β-Si3N4(0001) with NH2 and NH coverages of 6.0 and 6.0 nm⁻², band of the scissor of NH2 bonded to Hf and Si (mixed with the scissor of NH2 bonded to Hf; 4 modes per cell) at the reacting site before the step N-HfCl2(NH2)* + NH3 → N-HfCl(NH2)2* + HCl (earlier: HfCl4 binds at N-H and loses Cl as HCl, then NH3 replaces the grafted group's Cl with NH2, releasing HCl), 1.5 nm² per periodic cell by PBEsol (remark: not checked against measurements; rough, from few k-points) => per-cell infrared absorption intensity summed over x and y in the surface plane 31 km/mol
(111) superlattice composed of the perovskites BaTiO3 and BaZrO3, 2 and 2 cation planes in turn, stress-free, space group Cm, pseudocubic axes a ≤ b ≤ c, single domain at 0 K and fixed strain by r²SCAN+rVV10 with PBEsol's Born charges and ε∞ (remark: this method missed its lab check; functionals disagree on whether it's polar; the cell is polar, so this may be a frozen ferroelectric's response) => mean static relative permittivity 255, static dielectric constant along the stacking direction 104, static dielectric constant ε_0 in the a direction 338, b-axis static dielectric constant 338, static k value in the c direction 90.6
hydroxylated rutile SnO2(110), with 4.7 terminal OH and 4.7 bridging OH per nm², etch step *Sn + *OH + HF(g) + HF(g) → *Sn-F + HF(g) + H2O(g) (HF turning OH into H2O, with a second HF as the proton's relay), A_cell = 1.29 nm² by r²SCAN+rVV10 (remark: sensitive to the slab's thickness) => Sn-F distance at the transition state (a bond that the reaction forms) 2.51 Å, F-H distance at the transition state (a bond that the reaction forms) 1.24 Å, O-H distance at the transition state (a bond that the reaction forms) 1.02 Å, F···H distance in the TS, shorter of the two bonds that break 1.06 Å, F-H bond length at the saddle point, longer of two broken bonds 1.46 Å, oxygen–tin separation in the transition state for the bond that breaks 2.35 Å
wurtzite AlN (P63mc), Li on Al's site next to O on N's site, charge 0, spin 1/2, about Cs symmetry, nucleus: Al with 4 N at 1.87 to 1.91 Å, 1.89 Å from the atom with the most spin, mean of 2 alike by DD-PBE0 on HSE06 geometries (remark: the isotropic part lacks core polarization) => ²⁷Al Fermi contact coupling A_iso -26.4 MHz, b(²⁷Al) = (A_∥ − A_iso)/2 0.98 MHz
hexagonal La2O3 (P-3m1), Ge on La's site, charge -2, spin 1/2, about C1 symmetry, nucleus: La with 7 O at 2.34 to 2.81 Å, 3.89 Å from the atom with the most spin by r²SCAN on HSE06 geometries (remark: this charge is never the stable one) => atomic spin population (Voronoi partitioning) 0.006 electrons
reaction Ni(tmeda)Cl2* → NiCl2* + tmeda* on Ni/Si-terminated NiSi(111) precovered with 2.6 Si per nm², 1.54 nm² cell, tmeda: tetramethylethylenediamine by r²SCAN+rVV10//rev-vdW-DF2 (remark: the same calculation in rev-vdW-DF2 missed its lab check on clean surfaces' barriers; an adsorbed state may be short-lived; the saddle has no imaginary mode on a rigid slab; the surface itself rearranges; DFT didn't follow the whole path; may be bound too weakly, as this method favours another spin; further bonds break past the saddle) => forward barrier E_a,fwd, referenced to the adsorbed reactant 1.03 eV
c-C(CH2CH3)(O)CHCCCH/Ir(100) by rev-vdW-DF2 => minimum bond length from adsorbed-species oxygen to surface iridium 2.18 Å, minimum bond length from adsorbed-species carbon to surface iridium 2.06 Å, longest carbon-carbon bond length in the adsorbate 1.55 Å, length of the C–O bond in the adsorbed state 1.52 Å
t-ZrO2 (101) slab in vacuum (P42/nmc, 6 cation layers), indexing cell 3.6 × 3.6 × 5.2 Å, 1×2 surface supercell, bare faces, 1 Si-for-Zr substitution per 91 Å² cell, centrally placed dopants by r²SCAN+rVV10 (remark: not checked against measurements) => mean Si ECoN 4.0, mean Si–ligand bond length 1.682 Å, mean net atomic charge of Si from Bader analysis 3.20 e, mean change of the bond vectors well away from the dopants 0.06 Å